First-principles data

Compound & Space group & Theory & Formation energy [eV per atom] \\
\hline
thallium cadmium telluride (Tl$_2$Cd$_3$Te$_4$) & P$\bar{3}$m1 & r2SCAN+rVV10 & -0.41 \\
Sn$_2$(PO$_4$)Cl (tin(II) chloride phosphate) & P2$_1$ & r2SCAN+rVV10 & -1.89 \\
aluminum niobium oxide (Al$_3$NbO$_6$) & R$\bar{3}$ & r2SCAN meta-GGA & -3.05 \\
FeCoIrPt intermetallic & P4mm & r2SCAN meta-GGA & -0.14 \\
CsAs$_2$Cl$_7$ & Pnma & r2SCAN meta-GGA & -1.13 \\
K4BN2Cl & P21/m & r2SCAN meta-GGA & -0.93 \\
strontium titanium oxide (SrTiO) & C2/m & r2SCAN meta-GGA & -1.93 \\
Mn2IrO6 & P42/mnm & r2SCAN+U & -1.57 \\
Y3MgSn2 & P-3m1 & r2SCAN meta-GGA & -0.58 \\
MgMo2O4 & Fd-3m & r2SCAN meta-GGA & -2.07 \\
cesium magnesium fluoride (Cs$_4$Mg$_3$F$_{10}$) & Cmce & r2SCAN meta-GGA & -3.44 \\
CaPd5C3 & P1 & r2SCAN meta-GGA & -0.18 \\
Cu$_2$V$_2$O$_7$ (copper pyrovanadate) & Fdd2 & r2SCAN meta-GGA & -1.88 \\
GaHfSbO$_6$ & Pnc2 & r2SCAN+rVV10 & -2.49 \\
ordered AlTe$_{0.5}$S$_{2.5}$ & P1 & r2SCAN+rVV10 & -0.73 \\
FeInMg$_3$N$_4$ & C222$_1$ & r2SCAN meta-GGA & -0.39 \\